Simulation summary

Compound	Space group	Case	Theory	E_vac − E_F [eV]	experiment
Co	Fm-3m	(110) surface, 6.1 Å film	DFT-LDA	3.95	Co (fcc, Fm-3m): work function 5 eV